Computed values

We ran ωB97M-V//ωB97X-D3(BJ) on the gas-phase insertion SiCl(CH3)3 + SiF2 → CH3SiCl(CH3)SiF2CH3 (remark: this method missed its lab check on activation energies) and found that its ΔH‡(298 K) relative to separated reactants on the singlet surface is 153.9 kJ mol⁻¹.
When the gas-phase abstraction TiF4 + GeH3 → TiF3 + GeH3F is calculated with PBE0-D3(BJ)//ωB97X-D3(BJ) (remark: the same calculation in ωB97M-V missed its lab check on activation energies), the activation enthalpy at 298 K relative to the separated reactants on the doublet surface is 34.2 kJ mol⁻¹.
When the gas-phase protolysis Pt(CH3)(cod)Cl + HCl → Pt(cod)Cl2 + CH4 (cod: 1,5-cyclooctadiene) is calculated with r2SCAN-D4//ωB97X-D3(BJ) (remark: the same calculation in ωB97M-V missed its lab check on activation energies), the ΔH‡(298 K) relative to separated reactants on the singlet surface is 63.5 kJ mol⁻¹.
We ran PBE0-D3(BJ)//ωB97X-D3(BJ) on the gas-phase ligand exchange Ti(N(CH3)2)2Cl2 + Al(CH3)3 → Ti(N(CH3)2)(CH3)Cl2 + Al(N(CH3)2)(CH3)2 (remark: not checked against measurements; the saddle lies below the separated products) and found that its ΔH‡(298 K) relative to separated reactants on the singlet surface is 3.9 kJ mol⁻¹.
When the gas-phase protolysis Co(EtCp)2 + N2H4 → Co(NH2NH)(EtCp) + EtCpH (EtCpH: 1-ethylcyclopentadiene) is calculated with ωB97M-V//ωB97X-D3(BJ) (remark: this method missed its lab check on activation energies), the activation enthalpy at 298 K relative to the separated reactants on the doublet surface is 121.3 kJ mol⁻¹.
We ran CCSD(T)//ωB97X-D3(BJ) on the gas-phase abstraction pathway from MoCl$_{4}$ + GeH$_{3}$ to MoCl$_{3}$ + GeH$_{3}$Cl (remark: the same calculation in ωB97M-V missed its lab check on activation energies; its basis overbinds saddles with such heavy atoms, so the barrier is probably too low) and found that its enthalpic barrier on the quartet potential energy surface at 298 K with respect to infinitely separated reactants is -25.6 kJ mol⁻¹.
We ran r2SCAN-D4//ωB97X-D3(BJ) on the gas-phase protolysis W(NH2)Cl5 + NH3 → W(NH2)2Cl4 + HCl (remark: the same calculation in ωB97M-V missed its lab check on activation energies) and found that its ΔH‡(298 K) relative to separated reactants on the singlet surface is 25.4 kJ mol⁻¹.
When the protonolysis reaction RuOF4(g) + HBr(g) → RuOBrF3(g) + HF(g) is calculated with r2SCAN-D4//ωB97X-D3(BJ) (remark: the same calculation in ωB97M-V missed its lab check on activation energies; part of the path wasn't followed, so the barrier may be higher), the ΔH‡(298 K) relative to separated reactants on the singlet surface is 20.9 kJ mol⁻¹.
When the gas-phase protolysis VOCl3 + HI → VOCl2I + HCl is calculated with CCSD(T)//ωB97X-D3(BJ) (remark: the same calculation in ωB97M-V missed its lab check on activation energies; its basis overbinds saddles with such heavy atoms, so the barrier is probably too low), the ΔH‡(298 K) relative to separated reactants on the singlet surface is 65.5 kJ mol⁻¹.
When the gas-phase ligand exchange SiF3CH3 + Al(CH3)3 → SiF2(CH3)2 + Al(CH3)2F is calculated with CCSD(T)//ωB97X-D3(BJ) (remark: not checked against measurements), the ΔH‡(298 K) relative to separated reactants on the singlet surface is 56.0 kJ mol⁻¹.
When the gas-phase reaction SiHCl$_{2}$NH$_{2}$ + NH$_{3}$ → SiHCl(NH$_{2}$)$_{2}$ + HCl is calculated with PW6B95-D3(BJ)//ωB97X-D3(BJ) (remark: the same calculation in ωB97M-V missed its lab check on activation energies; the saddle lies below the separated products), the ΔH‡(298 K) relative to separated reactants on the singlet surface is 20.1 kJ mol⁻¹.
When the gas-phase reaction HfH(CH$_{3}$O)$_{3}$ + H$_{2}$ → HfH$_{2}$(CH$_{3}$O)$_{2}$ + CH$_{3}$OH is calculated with r2SCAN-D4//ωB97X-D3(BJ) (remark: the same calculation in ωB97M-V missed its lab check on activation energies; the saddle lies below the separated products), the ΔH‡(298 K) relative to separated reactants on the singlet surface is 124.3 kJ mol⁻¹.
When the gas-phase protolysis Ti(CH3)2Cp2 + CH3OH → Ti(CH3O)(CH3)Cp2 + CH4 is calculated with PW6B95-D3(BJ)//ωB97X-D3(BJ) (remark: the same calculation in ωB97M-V missed its lab check on activation energies), the ΔH‡(298 K) relative to separated reactants on the singlet surface is 58.6 kJ mol⁻¹.
When the gas-phase reaction Ti(CH$_{3}$O)$_{3}$F + CH$_{3}$OH → Ti(CH$_{3}$O)$_{4}$ + HF is calculated with ωB97M-V//ωB97X-D3(BJ) (remark: this method missed its lab check on activation energies; the saddle lies below the separated products), the ΔH‡(298 K) relative to separated reactants on the singlet surface is 17.8 kJ mol⁻¹.
When the gas-phase protolysis Ti(N(CH3)2)3Cp + HCOOH → Ti(N(CH3)2)3(HCOO) + CpH is calculated with r2SCAN-D4//ωB97X-D3(BJ) (remark: the same calculation in ωB97M-V missed its lab check on activation energies; part of the path wasn't followed, so the barrier may be higher), the ΔH‡(298 K) relative to separated reactants on the singlet surface is 42.0 kJ mol⁻¹.
When the gas-phase reaction Ir(Me-amd)(CO)$_{2}$ + CH$_{4}$ → IrH(Me-amd)(CH$_{3}$)(CO)$_{2}$ (Me-amd: N,N'-dimethylacetamidinate) is calculated with ωB97M-V//ωB97X-D3(BJ) (remark: this method missed its lab check on activation energies), the ΔH‡(298 K) relative to separated reactants on the singlet surface is 147.4 kJ mol⁻¹.
We ran PW6B95-D3(BJ)//ωB97X-D3(BJ) on the gas-phase abstraction Pt(CH3)3Cp + CH3 → Pt(CH2)(CH3)2Cp + CH4 (remark: the same calculation in ωB97M-V missed its lab check on activation energies) and found that its activation enthalpy at 298 K relative to the separated reactants on the doublet surface is 35.5 kJ mol⁻¹.
When the gas-phase abstraction reaction between Zr(N(CH$_{3}$)$_{2}$)4 and hydrogen atoms producing Zr(CH$_{3}$NCH$_{2}$)(N(CH$_{3}$)$_{2}$)3 plus H$_{2}$ is calculated with ωB97M-V//ωB97X-D3(BJ) (remark: this method missed its lab check on activation energies), the activation enthalpy at 298 K relative to the separated reactants on the doublet surface is 10.1 kJ mol⁻¹.
We ran PBE0-D3(BJ)//ωB97X-D3(BJ) on gas-phase ligand exchange between VCl4 and SiH2Cl2 to form VHCl3 and SiHCl3 (remark: not checked against measurements) and found that its activation enthalpy at 298 K relative to the separated reactants on the doublet surface is 83.7 kJ mol⁻¹.
We ran r2SCAN-D4//ωB97X-D3(BJ) on the gas-phase abstraction Mo((CH3)3CN)2(N(CH3)2)2 + CH3 → Mo(CH3C(CH2)(CH3)N)((CH3)3CN)(N(CH3)2)2 + CH4 (remark: the same calculation in ωB97M-V missed its lab check on activation energies) and found that its activation enthalpy at 298 K relative to the separated reactants on the doublet surface is 34.7 kJ mol⁻¹.
When the gas-phase abstraction Si(OCH3)4 + OH → Si(OCH2)(OCH3)3 + H2O is calculated with ωB97M-V//ωB97X-D3(BJ) (remark: this method missed its lab check on activation energies), the activation enthalpy at 298 K relative to the separated reactants on the doublet surface is -15.4 kJ mol⁻¹.
We ran PW6B95-D3(BJ)//ωB97X-D3(BJ) on the gas-phase reaction Nb(NH$_{2}$)Cl$_{4}$ + NH$_{3}$ → Nb(NH$_{2}$)$_{2}$Cl$_{3}$ + HCl (remark: the same calculation in ωB97M-V missed its lab check on activation energies; a lower saddle may exist) and found that its ΔH‡(298 K) relative to separated reactants on the singlet surface is 52.6 kJ mol⁻¹.
When the gas-phase ligand-exchange reaction AlH(CH$_{3}$)$_{2}$ + GeH$_{4}$ → AlH$_{2}$(CH$_{3}$) + GeH$_{3}$CH$_{3}$ is calculated with CCSD(T)//ωB97X-D3(BJ) (remark: not checked against measurements; its basis overbinds saddles with such heavy atoms, so the barrier is probably too low), the ΔH‡(298 K) relative to separated reactants on the singlet surface is 114.5 kJ mol⁻¹.
We ran PBE0-D3(BJ)//ωB97X-D3(BJ) on the gas-phase oxidative addition Rh(EtCp) + HF → RhH(EtCp)F (remark: the same calculation in ωB97M-V missed its lab check on activation energies) and found that its 298 K activation enthalpy for the triplet channel measured from the separated-reactant asymptote is 32.0 kJ mol⁻¹.